Simulation summary

Compound	Symmetry	Functional	Bulk modulus K [GPa]	experiment
GeSi3O8	P2/m	rigid-ion Morse (force field)	298	-
Y2InN3	Immm, #71	PET-OMat-S+D3(BJ) (machine-learned potential)	160	-
Sc2AlN3	P-3m1	SevenNet-l3i5 (machine-learned potential)	204	-
InSb	-	PBEsol	43	bulk modulus 47 GPa (zincblende)
Hg6S5Se	P3m1	Stillinger-Weber (force field)	65	-
rock-salt ScS	Fm-3m, #225	PET-OMAD-S (machine-learned potential)	105	-
YGaAl2O6	Cm	MACE-MPA-0 (machine-learned potential)	143	-
Ti2CrN3	C2/m, #12	PBEsol	295	-
Zn2SnSiO6	R3	rigid-ion Morse (force field)	159	-
B2 ScAg	-	PBE	81	-
CdHg3SeTe3	Pmm2	Stillinger-Weber (force field)	45	-
rock-salt ZrC	Fm-3m, #225	MACE-MPA-0 (machine-learned potential)	277	bulk modulus 220 GPa (single crystal, 298 K)
RuCoIrSi6	P3m1, #156	PET-OMat-S (machine-learned potential)	165	-
ZnTe	-	PBE	44	bulk modulus 51 GPa (cubic ZnS type, mean cation polyhedral modulus, equals crystal's by symmetry)
RuFeS4	P2/m, #10	r2SCAN	161	-
K2NaYF6	Fm-3m	PET-MAD-S 1.6+D3(BJ) (machine-learned potential)	43	-